crystal  symmetry  functional  remark  formation energy [eV atom⁻¹]
NbPt2S5Se  P3m1  TM  doubtful: it includes the strain energy of another functional's geometry  -0.59
LaNbO4  Cmc2_1  DFT-LDA  -  -3.43
Sr2Ni2Si5Ge  Amm2  GGA-PBEsol  -  -0.54
CoNi3  R-3m  DFT-LDA  doubtful: it includes the strain energy of another functional's geometry  0.02